## Al4P3Sb [P-4m2]
BEEF-vdW results
mean electron effective mass: 0.31 m_e

## Ca2Au2Cu3 [C2/m], -2.4% uniaxial strain along [001]
DFT-PBEsol results
volume: 18.3 Å³/atom

## monoclinic Ta₈Nb₃ [C2/m], ε_biax = -3% in the (001) plane, all other strains zero
SevenNet-l3i5 (machine-learned potential) results
energy relative to the unstrained cell: 44.23 meV/atom
mean in-plane stress, positive in tension: -13.72 GPa

## tetragonal TiMnPtZn [I4̄m2]
OFR2 results
density of states within about 0.4 eV of the Fermi level: 0.750 states/eV per atom
largest spin moment on one atom: 3.080 μB

## orthorhombic Sc₂S₃ [Fddd]
mBEEF results
calculated band gap: 1.65 eV
experiment: band gap = 2.78 eV

## CsMg3CdSb3 [Pmm2]
DFT-r2SCAN results
volume: 32.4 Å³/atom

## CsSnBiBr6 [P-31c]
r2SCANh results
calculated band gap: 3.39 eV

## cubic LiBaSrO₆At [F4̄3m]
DFT-PBEsol results
density: 6.570 g/cm³
mean distance to the nearest neighbour: 2.176 Å
lattice constant a: 8.162 Å
mean distance from the Li site to its 6 nearest neighbours: 2.096 Å